TASK gives interstitial O near the orthorhombic Hf₀.₅Zr₀.₅O₂(100)/amorphous SiO₂ interface (1.6 Å into the orthorhombic Hf0.5Zr0.5O2 from interface 2, bonded to 2 Hf + 1 O + 1 Zr at charge +2, bonded to 1 Hf + 2 Zr at charge -2) (remark: one site in one model; one charge is only metastable; its depth differs with its charge; the same calculation in HSE06 missed its lab check) an ε(+2/+1) − E_VBM (orthorhombic Hf₀.₅Zr₀.₅O₂) of -0.46 eV.
HISS predicts that an O vacancy in the interfacial region of orthorhombic Hf₀.₅Zr₀.₅O₂(100) on amorphous Al₂O₃ (layer: amorphous Al₂O₃, distance from interface 2: 5.1 Å, bonded atoms: 3 Al) (remark: one site in one model; a metastable level in HSE06; the same calculation in HSE06 missed its lab check) has an ε(+1/0) − E_VBM (orthorhombic Hf₀.₅Zr₀.₅O₂) of 3.94 eV.